DFT results

Crystal, Symmetry, System, Functional, Remark, Result, experiment
AgCdGaTe₃, #122, "neutral vacant Cd site, cadmium chemical potential at its upper limit", r²SCAN+rVV10, -, formation enthalpy 1.86 eV, -
K3NaW2O8, C2/c, -, hybrid DFT (HSE06), -, computed smallest valence-to-conduction band separation at the same k-point 6.64 eV, -
RuGa₃, #136, -, hybrid DFT (HSE06), -, computed smallest valence-to-conduction band separation at the same k-point 1.24 eV, -
(010)-oriented BiAlSe₃ surface, #40, -, r²SCAN+D4, -, ionization potential 6.08 eV, -
(110)-oriented K₂Pb₂O₃ surface, #199, -, band alignment in G0W0 (on r²SCAN's bands), -, quasiparticle ionisation energy (IE) from G_0W_0 5.05 eV; depth of the G0W0 quasiparticle conduction band edge below the vacuum level 2.14 eV, -
MgZn2-type KAg₂, -, compare: elements, DFT-PBEsol, -, V_0 (PBEsol) 23.16 Å^3/atom; PBEsol formation enthalpy ΔH_f at 0 K 0.047 eV atom⁻¹, -
Sr₁₅Cu₈Ir₈SbO₄₈, #1, -, r²SCAN+U, -, mean atomic volume 12.4 Å^3/atom, -
TiNF, Pmmn, -, optB86b-vdW, -, formation energy from the elements -2.37 eV atom⁻¹, -
Co₂In₂GeO₈, #12, -, DFT (r2SCAN), -, mean atomic volume 10.6 Å^3/atom, -
MgGa2GeN4, I-42m, -, QSGW, -, computed E_g 4.57 eV, -
PdCu₃Ga₈, #123, -, DFT (r2SCAN), -, bulk modulus 98 GPa, -
rosiaite-type calcium metaantimonate, -, -, DFT (r2SCAN), -, electronic contribution to the dielectric constant from r2SCAN 3.37, -
La3Pd3Au2, P-62m, (0001) surface, "RPA, on RPBE's structures", -, E_ads(H) from the RPA -0.70 eV; CO adsorption energy E_ads calculated within the random-phase approximation (RPA) -1.69 eV; atomic hydrogen adsorption energy minus CO adsorption energy within the random-phase approximation (RPA) 0.99 eV, -
AgMgGaSe3, C2221, -, DFT (r2SCAN), -, mean atomic volume 25.3 Å^3/atom, -
CuInSiSe4, I-4, (121) surface, r²SCAN+rVV10, may be polar, surface energy per unit area 0.52 J/m², -
(112)-oriented D022 tantalum trialuminide surface, -, -, DFT (r2SCAN), -, r2SCAN molecular adsorption energy of H₂ -0.90 eV, -
(100)-oriented LiCuGa₂Te₄ surface, #82, -, the study of adsorption in HSE06+D4 (starting from r²SCAN's structures), -, CO adsorption energy (HSE06+D4) -0.62 eV, -
AlSiS, #166, -, r²SCAN+D4, -, mass per unit volume 2.25 g cm⁻³; energy relative to competing phases 23 meV atom⁻¹, -
NbVO₅, #129, -, an optimally tuned hybrid with spin-orbit coupling, -, computed E_g 3.43 eV, -
(010)-oriented ordered AlSb₀.₂₅P₀.₇₅ surface, #38, -, r²SCAN+rVV10, -, surface energy per unit area 1.09 J/m², -
LiHfAl6, P4/mmm, -, DFT (r2SCAN), -, mass per unit volume 4.40 g cm⁻³; energy relative to competing phases 13 meV atom⁻¹; E_coh per atom 3.94 eV atom⁻¹; N(E_F) 0.33 per eV per atom, -
B2CS, R3m, (0001) surface, r²SCAN+rVV10, -, surface energy per unit area 0.15 J/m², -
NaCl-type scandium monoantimonide, -, -, DFT (r2SCAN), -, mass per unit volume 5.44 g cm⁻³; E_coh per atom 4.41 eV atom⁻¹; N(E_F) 0.144 per eV per atom, cohesive energy 774 kJ/mol (heats of formation)
Sc2Hf3N4, P-3m1, -, DFT (r2SCAN), -, elongation of the Wulff shape 1.09; flatness of the minimum-surface-energy crystal shape 1; largest {hkl} Wulff area fraction 98 %; average surface energy γ_avg of the Wulff particle 1.60 J/m²; 5 nm particle formation energy -1.698 eV atom⁻¹; sphericity Ψ of the equilibrium particle shape 0.81, -